{"formula": "Bi₂Sr₃", "sg": "R-3c, no. 167", "case": "neutral Xe in an interstitial position, 30-atom cell", "xc": "r2SCAN", "calculated widest band gap in the vicinity of the Fermi level [eV]": 0.675, "calculated E_gap (HOMO-LUMO) [eV]": 0.675}
{"formula": "CuScSrTe₃", "sg": "Cmcm, no. 63", "case": "(110) surface plane, 12.1 Å film", "xc": "GAM", "ionisation energy [eV]": 4.37}